Relaxed structures from a DFT study of these cases:
- tetrakis(dimethylamido)hafnium adsorbed on a full inhibitor layer of 3-hexyne (bound by hexyne + H* → C6H11*; 2.7 per nm²) on amorphous MoO3 with 4.1 OH per nm² (a model of molybdenum's native oxide)
- the reaction O-[C6H11]* + Hf(NMe2)4 → O-Hf(NMe2)3* + [C6H11]NMe2 (Hf(NMe2)4 = tetrakis(dimethylamido)hafnium) at a full inhibitor layer of 3-hexyne (bound by hexyne + H* → C6H11*; 2.7 per nm²) on amorphous MoO3 with 4.1 OH per nm² (a model of molybdenum's native oxide)
- the reaction Hf(NMe2)4 → Hf(NMe2)3* + NMe2* (Hf(NMe2)4 = tetrakis(dimethylamido)hafnium) at a full inhibitor layer of 3-hexyne (bound by hexyne + H* → C6H11*; 2.7 per nm²) on amorphous MoO3 with 4.1 OH per nm² (a model of molybdenum's native oxide)
- the reaction O-H* + Hf(NMe2)4 → O-Hf(NMe2)3* + HNMe2 (Hf(NMe2)4 = tetrakis(dimethylamido)hafnium) at a full inhibitor layer of 3-hexyne (bound by hexyne + H* → C6H11*; 2.7 per nm²) on amorphous MoO3 with 4.1 OH per nm² (a model of molybdenum's native oxide)
- tetrakis(dimethylamido)hafnium adsorbed on a full inhibitor layer of 3-hexyne (bound by hexyne + H* → C6H11*; 2.7 per nm²), less one molecule per cell, on amorphous MoO3 with 4.1 OH per nm² (a model of molybdenum's native oxide)
- the reaction O-H* + Hf(NMe2)4 → O-Hf(NMe2)3* + HNMe2 (Hf(NMe2)4 = tetrakis(dimethylamido)hafnium) at a full inhibitor layer of 3-hexyne (bound by hexyne + H* → C6H11*; 2.7 per nm²), less one molecule per cell, on amorphous MoO3 with 4.1 OH per nm² (a model of molybdenum's native oxide)
- the reaction Hf(NMe2)4 → Hf(NMe2)3* + NMe2* (Hf(NMe2)4 = tetrakis(dimethylamido)hafnium) at a full inhibitor layer of 3-hexyne (bound by hexyne + H* → C6H11*; 2.7 per nm²), less one molecule per cell, on amorphous MoO3 with 4.1 OH per nm² (a model of molybdenum's native oxide)
- the reaction O-[C6H11]* + Hf(NMe2)4 → O-Hf(NMe2)3* + [C6H11]NMe2 (Hf(NMe2)4 = tetrakis(dimethylamido)hafnium) at a full inhibitor layer of 3-hexyne (bound by hexyne + H* → C6H11*; 2.7 per nm²), less one molecule per cell, on amorphous MoO3 with 4.1 OH per nm² (a model of molybdenum's native oxide)

They can include metastable forms and reference structures, such as a clean host or a free molecule. Learned potentials proposed many of the starting structures, and made any amorphous part.

A slab (C18H43HfMo24N3O75, net moment 2 μB), relaxed in r2SCAN+rVV10 with the first 43 atoms held:
164
Lattice="13 0 0 -6.5 11.2583 0 0 0 32.5" pbc="T T F"
O -2.151 4.494 6
O -0.95 9.185 7.229
O 8.567 1.091 7.396
Mo -2.117 4.834 7.626
O -1.539 6.527 7.747
O 6.435 5.624 7.984
O 9.152 5.327 8.115
O -0.499 4.087 8.322
O 10.257 3.019 8.43
O 5.813 8.746 8.506
O 2.169 2.164 8.592
O 3.189 4.625 8.637
Mo -1.074 8.255 8.609
O 0.763 7.199 8.722
Mo 8.963 1.84 8.828
O 2.924 8.847 8.979
O 7.749 3.328 9.081
Mo 7.602 5.463 9.164
O -2.623 8.65 9.317
O 4.824 2.537 9.488
Mo 2.947 3.269 9.6
O 0.022 9.267 9.84
O 9.829 0.616 9.915
O -0.38 1.605 9.937
O 7.693 7.056 9.885
Mo 1.635 8.255 9.87
Mo -0.291 3.282 9.985
O -5.095 9.765 10.029
O 7.378 1.193 10.089
Mo 6.277 8.704 10.109
O -2.503 11.09 10.23
Mo 6.331 2.698 10.397
O 1.331 3.843 10.587
O 6.424 4.612 10.554
O -1.199 6.78 10.633
O 5.244 7.024 10.683
O 5.21 9.742 10.908
Mo -3.538 9.984 10.949
O 9.081 5.018 10.977
O -1.529 3.874 11.064
O 2.178 7.141 11.236
O 3.85 4.557 11.278
O 2.118 9.838 11.312
O 3.007 2.057 11.444
Mo 9.029 0.253 11.63
O 9.067 2.448 11.701
Mo 4.893 5.771 11.899
O -2.726 8.575 11.971
O 5.979 2.43 12.054
Mo 9.66 4.039 12.286
Mo -1.503 7.227 12.255
O -4.1 10.872 12.361
O 7.183 8.338 12.587
O 10.321 0.191 12.688
O 0.157 7.768 12.75
O 7.552 0.516 12.861
O -2.119 5.731 12.929
O 0.788 1.862 13.038
Mo 2.717 1.677 13.11
O 6.098 5.135 13.065
O 3.91 6.715 13.091
Mo 2.004 7.24 13.221
O 4.502 0.826 13.522
O 11.088 3.045 13.47
O 8.601 4.404 13.622
Mo 6.234 1.148 13.945
O 3.132 3.101 13.9
O 1.53 5.896 14.117
Mo -0.543 2.251 14.266
Mo 7.077 8.415 14.304
O 2.293 8.572 14.266
O -1.878 8.005 14.401
O 6.534 2.744 14.653
O 5.705 9.404 14.801
Mo 6.636 4.752 14.935
O 6.915 6.771 14.937
O 2.208 0.672 14.978
H 2.959 9.817 15.048
O 12.035 0.794 15.143
O -4.408 9.093 15.14
O 6.373 0.063 15.274
O 0.163 3.34 15.37
O 3.35 10.538 15.615
H -0.858 4.682 15.703
H -1.685 10.781 15.684
O 5.21 4.81 15.784
O -1.597 5.286 15.924
Mo -2.742 8.139 15.874
O -3.631 6.683 16.1
O 7.954 4.525 16.25
H 1.12 8.713 16.233
O 10.169 2.869 16.267
O -2.366 10.353 16.256
Mo 4.975 10.46 16.472
Mo -4.316 11.089 16.523
Mo 9.822 4.5 16.612
O -6.03 10.646 16.81
H 6.103 1.206 17.188
O -1.517 8.082 17.164
C 1.21 8.521 17.313
O 4.81 9.002 17.304
H 0.09 2 17.47
H 7.695 7.362 17.479
H 0.682 7.588 17.501
H 2.274 8.432 17.544
H 1.823 11.2 17.492
O 2.487 1.033 17.66
O 11.152 0.426 17.808
H 4.806 2.264 17.776
O -3.765 9.405 17.864
N 0.597 9.615 18.023
C 5.611 1.584 18.085
H -0.284 4.402 18.247
C -0.563 2.319 18.274
O 9.91 4.664 18.304
H 6.624 5.205 18.354
Hf -1.573 9.786 18.402
C 1.536 10.638 18.394
C 11.362 1.56 18.531
C 7.588 7.796 18.468
H 6.348 2.181 18.642
H 1.961 3.374 18.633
C -4.672 8.857 18.789
H 2.456 10.196 18.788
N 5.095 0.495 18.9
H 9.329 1.72 19.035
C -0.176 3.578 18.966
H 5.59 7.382 19.007
H 7.595 0.067 19.113
H -2.219 6.968 19.286
H 0.698 0.116 19.434
C 6.748 5.605 19.363
C 6.595 7.127 19.363
C 1.272 3.552 19.46
C 10.292 1.785 19.551
H 7.739 5.307 19.709
H -0.859 3.804 19.787
H 3.694 1.73 19.881
H 10.365 2.809 19.912
H 1.536 4.504 19.925
H 5.996 5.141 20.004
H 6.151 10.077 20.004
C 4.508 1.035 20.117
N -1.455 8.745 20.146
C -4.74 9.593 20.095
H 1.421 2.757 20.194
C -1.876 7.356 20.245
C -5.899 10.584 20.178
H -3.797 10.12 20.259
H 6.667 7.514 20.383
H 3.849 11.02 20.362
H -1.046 6.725 20.591
C 10.347 0.795 20.714
H 5.259 1.58 20.707
H 4.098 0.248 20.755
H -4.821 8.863 20.905
H -2.697 7.248 20.967
H -5.934 11.053 21.164
H 11.253 0.943 21.303
H -0.579 10.258 21.315
H 9.486 0.926 21.373
C -0.985 9.251 21.418
H -0.192 8.604 21.817
H -1.793 9.274 22.164

A molecule (C8H17N), relaxed in r2SCAN+rVV10:
26
C8H17N
H -0.801 -1.755 -0.087
C 0.328 2.177 -1.182
C 0.928 1.266 -0.11
C 0.015 0.14 0.314
C -0.112 -0.985 -0.416
C 0.661 -1.33 -1.65
C 1.534 -2.574 -1.462
H 0.088 1.606 -2.08
H 1.026 2.97 -1.459
H -0.597 2.644 -0.84
H 1.214 1.848 0.768
H 1.857 0.835 -0.49
H -0.039 -1.518 -2.474
H 1.284 -0.495 -1.975
H 2.286 -2.404 -0.689
H 2.047 -2.847 -2.387
H 0.929 -3.427 -1.149
C -1.281 1.61 1.762
N -0.632 0.327 1.546
C -1.436 -0.769 2.037
H -2.209 1.711 1.176
H -1.533 1.709 2.819
H -0.621 2.431 1.496
H -1.776 -0.529 3.044
H -0.838 -1.679 2.077
H -2.323 -0.965 1.411
